Computed values

According to PBEsol, Fe2Co3Pt5 (#123) has a cell parameter a of 2.671 angstrom and a unit-cell parameter c of 18.43 angstrom.
At the r2SCAN level, a Ge dopant on a Si site in zircon (ZrSiO4) (1 in 6) shows a cell parameter a of 6.640 angstrom, a unit-cell parameter c of 6.036 angstrom, an average of the 4 shortest interatomic distances from the doping site of 1.727 angstrom and a per-atom volume change ΔV/V_0 of 1.297 %.
According to rVV10, Sn2HfF8 (C2/m) has a cell parameter a of 10.35 angstrom, a b lattice parameter of 7.686 angstrom, a unit-cell parameter c of 4.983 angstrom, a ρ of 5.014 g/cm³, a mean nearest-neighbor separation of 2.095 angstrom and a cell angle beta (conventional cell) of 108.3 deg.
At the r²SCAN+rVV10 level, SnTe2 (#186) shows a cell parameter a of 4.150 angstrom and a unit-cell parameter c of 12.79 angstrom.
According to r2SCAN, ordered Cd0.375Zn0.625Te (#25) has a cell parameter a of 4.445 angstrom, a b lattice parameter of 8.904 angstrom and a unit-cell parameter c of 12.54 angstrom.
According to r²SCAN+D3(BJ), BiSbOS2 (#67) has a cell parameter a of 5.495 angstrom, a b lattice parameter of 5.520 angstrom and a unit-cell parameter c of 13.63 angstrom.
According to r2SCAN, a Mg dopant on a Ti site (next to 4 Ir, 4 Rh and 4 Ti) in Ti3IrRh2 (#123) (1 in 12) has a cell parameter a of 2.951 angstrom, a unit-cell parameter c of 10.16 angstrom, an average of the 12 shortest interatomic distances from the doping site of 2.779 angstrom and a per-atom volume change ΔV/V_0 of -0.114 %.
At the r2SCAN level, TiCu2Sb (#123) shows a cell parameter a of 3.905 angstrom and a unit-cell parameter c of 4.015 angstrom.